Simulation summary

| crystal | space group | case | method | remark | theoretical band gap Eg [eV] |
|---|---|---|---|---|---|
| AgScSrTe3 | Cmcm | - | HSE06 hybrid DFT | - | 1.14 |
| Ir5CoNb2 | I4/mmm | - | HSE06 hybrid DFT | - | 0.00 |
| Rh2IrCoTi2 | P2/c | - | HSE06 hybrid DFT | - | 0.00 |
| Ir4Mg | I4/m | (110) slab, 12.9 Å slab | HSE06 hybrid DFT | - | 0.00 |
| MnTiO4 | P2/c | (001) slab, 9.7 Å slab | r2SCAN+rVV10 | not the ground state | 1.09 |
| PtNi2F8 | C2/m | (100) slab, 9.2 Å slab | r2SCAN+rVV10 | not the ground state | 1.83 |
| Ag3KTe2 | C2/m | (110) slab, 8.6 Å slab | r2SCAN meta-GGA | - | 1.22 |
| Ga2AlIn3As3Sb3 | P31m | - | HSE06 hybrid DFT | - | 0.51 |
| Cu2TlCsCl4 | I222 | (010) slab, 4.0 Å slab | HISS | - | 5.18 |
| Y2ScN3 | P-3m1 | (11-20) surface, 5.0 Å film | HSEsol | - | 0.73 |
| Mo4NbTi | Cmmm | - | DFT (PBEsol) | - | 0.00 |
| ZnCu2Y | Pnma | (100) slab, 3.4 Å slab | DFT-LDA | - | 0.00 |
| SnLiSr | P-6m2 | - | HSEsol+SOC | - | 0.00 |
| Zn2NiPd3 | Cmmm | (010) slab, 19.0 Å slab | r2SCAN meta-GGA | - | 0.00 |
| Ni4Pd3Co | I4/mmm | (100) slab, 7.4 Å slab | HSE06 hybrid DFT | - | 0.00 |
| AlCu4Y5 | P4/mmm | - | SG4 | - | 0.00 |